First-principles data

an isolated pair of neutral Cr and Lu atoms (lowest electronic state found, relative to the separate atoms) was studied in scalar-relativistic PBE0 (remark: not checked against measurements), where its potential energy of interaction with the atoms 2.2 Å apart equals 0.153 eV and its potential energy of interaction with the atoms 2.4 Å apart equals -0.382 eV.